Simulation summary

Crystal; Space group; System; Method; N(E) within ~0.4 eV of E_F [states/eV per atom]
SrZn11; I41/amd; Hg_Zn (site 1 of 3), 1 in 22; N12; 0.204